Computed values

According to r2SCAN+rVV10, N2 on GaN(0001) where each top Ga atom carries either NH2 (three in four) or NH3 (one in four) (coverage 0.95 per nm², intact) (remark: the slab has an unscreened polarization field) has a Q_Bader(adsorbate), net of -0.01 e and a ΔE_vac on adsorption of 0.00 eV.